First-principles data

[rev-vdW-DF2] ZrHf2S2Se4 (P3m1), Sc substitutional on Zr, site fraction 1/4: substitution energy = 0.14 eV
[PET-OMat-S (machine-learned potential)] Ti2AlSn (P4/mmm), Hf substituting for Ti, 1 in 16: substitution energy = 0.16 eV
[DFT-r2SCAN] GaMoTi (I4mm), Al substitutional on Ga, site fraction 1/9: substitution energy = 0.06 eV
[DFT (LDA)] beta-TaBiO4, Zr substitutional on Bi (site 2 of 2), site fraction 1/4 (remark: doubtful: it includes the strain energy of another functional's geometry): substitution energy = -4.21 eV
[DFT-r2SCAN] GaCrTaC (P-6m2), W substitutional on Ta, site fraction 1/8: substitution energy = 1.05 eV
[DFT-r2SCAN] Al3InB2As6 (P1), Ga substitutional on Al (site 2 of 3), site fraction 1/6: substitution energy = 0.35 eV
[MACE-MPA-0 (machine-learned potential)] beta-Ge3N4 (P63/m), Ni substitutional on Ge, site fraction 1/18: substitution energy = 3.62 eV
[DFT-r2SCAN] MoHf4C3N2 (R-3m), O substitutional on N, site fraction 1/6: substitution energy = -1.53 eV
[DFT-r2SCAN] Zn3AgLa4 (P4/mmm), Zr substitutional on La (next to 4 Ag, 6 La and 4 Zn), site fraction 1/16: substitution energy = 0.66 eV
[r2SCAN+SOC] Pd2V3 (I4/mmm), Ti substitutional on vanadium (13-fold site), site fraction 1/15 (remark: doubtful: it includes the strain energy of another functional's geometry): substitution energy = -0.44 eV
[DFT-HSE06] Ti5Ge3 (P63/mcm), Au substituting for Ti (15-fold site), 1 in 20: substitution energy = 1.58 eV
[r2SCAN+D3(BJ)+SOC] Ga3N2P (Imm2), Si substitutional on P, site fraction 1/5 (remark: doubtful: it includes the strain energy of another functional's geometry): substitution energy = 2.41 eV